First-principles data

* LaInGa in P3m1, trigonal: DFT-PBEsol unit-cell edge length a 4.531 Å, c-axis length 4.351 Å, crystallographic density D_x 6.942 g/cm³, mean nearest-neighbour (NN) spacing 2.834 Å
* chalcopyrite Ga₀.₅Al₀.₅N, ε_biax = -1.5% in the (001) plane: DFT-r2SCAN (remark: without LO-TO splitting) highest optical phonon frequency at Γ 745 cm-1
* Sr₂SnO₂SeS in Cm, monoclinic: DFT-PBEsol volume 20.3 Å³ per atom
* 8H-ZnS in P63mc, at 3 GPa: optPBE-vdW theoretical bandgap 2.17 eV; vs lab value: ZnS (8H, P63mc) at ambient pressure: band gap = 3.83 eV